Calculated properties

| crystal | system | functional | remark | result |
|---|---|---|---|---|
| hydroxylated α-cristobalite SiO2(101) (4.9 single silanols/nm²) | reaction Ru(tmm)(CO)3 → Ru(tmm)(CO)2* + CO (Ru(tmm)(CO)3 = tricarbonyl(trimethylenemethane)ruthenium) at a full inhibitor layer of (dimethylamino)trimethylsilane (bound by SiMe3(NMe2) + H* → SiC3H9* + C2H7N; 2.5 per nm²), supercell area 1.63 nm², p_gas = 10 Pa | transition-state theory on HSE06-D3(BJ)//r2SCAN+rVV10 | not checked against measurements; with estimated vibrations | log10(r_net / s⁻¹) per site at 150 °C, competing reactions neglected -26.8; log10(r_net / s⁻¹) per site at 250 °C, competing reactions neglected -21.7; log10(r_net / s⁻¹) per site at 350 °C, competing reactions neglected -18.2 |
| chlorinated monoclinic HfO2(-111), with 2.3 terminal Cl and 6.9 bridging Cl per nm² | reaction Cl* + aniline → NHPh* + HCl, 1.31 nm² cell | r2SCAN+rVV10 | includes the strain of a crowded layer | d(N–Hf) of the new bond in the product 2.07 Å |
| clean (110) surface of tungsten | reaction Hf(OtBu)4 → C16H35HfO4* + H* (by C-H scission; Hf(OtBu)4 = tetrakis(tert-butoxo)hafnium) at a full inhibitor layer of butanethiol (bound by BuSH → C4H9S* + ½ H2; 6.1 per nm²), supercell area 1.48 nm², p_gas = 10 Pa | transition-state theory on optB88-vdW//r2SCAN+rVV10 | not checked against measurements; from a constrained structure, not a true saddle; with estimated vibrations | Arrhenius E_a of the reaction from the adsorbed state at 250 °C 6.48 eV; log10 of the rate constant from the adsorbed state in s⁻¹ at 250 °C -52.7; log10 of the probability of reaction per gas-surface collision at 250 °C -65.8 |
| bare TiN(100) slab | reaction Rh(acac)3 → Rh(acac)2* + acac* (Rh(acac)3 = tris(acetylacetonato)rhodium), supercell area 1.78 nm², p_gas = 10 Pa | transition-state theory on rev-vdW-DF2//r2SCAN+rVV10 | this method missed its lab check on sticking probabilities; a higher saddle may lie on the way; crowded by its periodic images; the adsorbed molecule has a nearly broken bond | Arrhenius E_a of the reaction from the adsorbed state at 250 °C 0.61 eV; log10 of the rate constant from the adsorbed state in s⁻¹ at 250 °C 5.8; log10 of the forward turnover frequency in s⁻¹ at 250 °C, neglecting the reverse reaction 4.1 |
| bare Cu(111) | reaction Rh(acac)3 → C15H20O6Rh* + H* (by C-H scission; Rh(acac)3 = tris(acetylacetonato)rhodium), 1.48 nm² cell | RPBE//r2SCAN+rVV10 | not checked against measurements | reaction energy before product desorption, relative to the separated reactants 2.55 eV |
| clean (0001) surface of ruthenium | reaction Ru(tmm)(CO)3 → C7H5O3Ru* + H* (by C-H scission; Ru(tmm)(CO)3 = tricarbonyl(trimethylenemethane)ruthenium) at a full inhibitor layer of phenol (bound by phenol → C6H5O* + ½ H2; 2.5 per nm²), 1.57 nm² supercell | optB88-vdW//r2SCAN+rVV10 | not checked against measurements | ΔE‡ relative to the separated reactants 1.79 eV; barrier height measured from the adsorbed state 2.49 eV; shift of the transition-state energy by the inhibitor, inhibited less uninhibited surface, each at its best site 4.52 eV; reaction energy before product desorption, relative to the separated reactants 1.28 eV |